dried amorphous SiO2, with strained, exposed Si and 1.4 free OH per nm², O atom (in C3H5O2; bonded to C) of reacted EtCOOH (split into C3H5O2 (on Si) and H (on O)), coverage 0.69 per nm² / r2SCAN on r2SCAN+rVV10 geometries (remark: one small patch, and a learned potential made the glass; the surface is metastable, as it has a lower form; other products may be lower) / Bader charge on O in the ground state: -1.20 e / final-state Bader charge of O, including the core-hole charge: -0.67 e / ΔN_Bader of the adsorbate (core-hole state minus ground state, overestimates charge transfer): 0.09